With LAK on r2SCAN geometries, we obtain for Ge (Fd-3m) doped with 0.781 at.% substitutional Sn (3.4×10²⁰ cm⁻³) (periodic dopants in the neutral charge state, undoped r2SCAN lattice vectors, spin-orbit effects omitted, bottom of the conduction band taken at L) (remark: the same calculation in HSE06 missed its lab check) a calculated doping-induced band gap change between the host-like band edges of -0.004 eV.

With PBE0-D3(BJ)//ωB97X-D3(BJ), we obtain for the gas-phase ion-pair formation e⁻ + La(iPrCp)2 → La(iPrCp)⁺ (rearranged) + iPrCp⁻ + e⁻ (remark: not checked against measurements) a thermodynamic threshold (T = 0 K) of 7.07 eV.

Calculations on a H interstitial in cubic Mo in #229 (108-atom host supercell) with r2SCAN meta-GGA yield a Bader charge on H of -0.53 e, a d_min(H-Mo) of 1.84 Å, a nearest-neighbour coordination of hydrogen of 4, a defect relaxation volume of 3.1 Å^3, a minimum principal value of the elastic dipole tensor P_ij of 4.8 eV and an intermediate eigenvalue of the elastic dipole tensor of 5.4 eV.

Calculations on (Ta, N) co-doped anatase TiO2 (1 Ta_Ti + 1 N_O in 16 f.u.) (lowest arrangement found, stress-free, space group Pm, the ideal anatase cell's axes a ≤ b, single domain at 0 K and fixed strain) with r2SCAN+rVV10 with PBEsol's Born charges and ε∞ (remark: this method missed its lab check) yield a mean static relative permittivity of 47.8, a static dielectric constant ε_0 in the a direction of 55.5, a static κ along the b axis of 60.8 and a c-axis static dielectric constant of 27.2.

Calculations on the reaction Ir(C2H4)2(Cp)* → Ir(cyclo[CCHCHCHCH])(C2H4)2* + H* on Al/Ir-terminated IrAl(110) with harmonic transition-state theory on optB88-vdW//rev-vdW-DF2 (remark: the same calculation in rev-vdW-DF2 missed its lab check on barriers) yield a log10 k_f(200 °C) in s⁻¹ of 11.9, a log10 k_f(300 °C) in s⁻¹ of 12.0, a log10 k_f(400 °C) in s⁻¹ of 12.0, a log10 of the reverse rate coefficient in s⁻¹ per surface site at 300 °C, for unit coverages of the reacting species of -3.5 and a log10 of the reaction probability per incident gas molecule at 300 °C of -0.2.

With r2SCAN meta-GGA, we obtain for a Ge atom occupying an Al lattice site in monoclinic Al7BN8 in #8 (atomically ordered alloy, substitution at the 4b Wyckoff site, 4 neighbouring N atoms, average site–N distance 1.88 Å) an unpaired electron number in the q = 0 state of 1.

With transition-state theory on rev-vdW-DF2//r2SCAN+rVV10 (no better than guessing on published processes), we obtain for the initial uptake of HfCl4 after the inhibitor (dimethylamino)trimethylsilane (100 Pa; a full layer wherever it stays) on amorphous Si3N4 (4.3 NH2 and 4.3 NH per nm²) relative to amorphous SiO2 (4.1 OH per nm²) (gas-phase precursor at a pressure of 10 Pa) (remark: this method missed its lab check on sticking probabilities; first steps on ideal surfaces, not a film's selectivity; one patch of a glass that a learned potential made; the slab has a lower form; this approach missed its lab check on selectivity; uptake on Si3N4 may be too high; uptake on SiO2 may be too high) a log10 of the ratio of the uptake rate on Si3N4 to that on SiO2 at 150 °C of 16.5 and a log10 of the ratio of the uptake rate on Si3N4 to that on SiO2 at 250 °C of 14.3.

With scalar-relativistic LDA, we obtain for the isolated neutral Ni–Ru diatomic system (head-on impact, CM-frame energies, lowest electronic state obtained) (remark: not checked against measurements) a turning-point distance for a collision energy of 1 eV of 1.578 Å, a turning-point distance for a collision energy of 3 eV of 1.521 Å, a turning-point distance for a collision energy of 10 eV of 1.398 Å, a turning-point distance for a collision energy of 30 eV of 1.232 Å, a turning-point distance for a collision energy of 100 eV of 1.013 Å and a turning-point distance for a collision energy of 300 eV of 0.805 Å.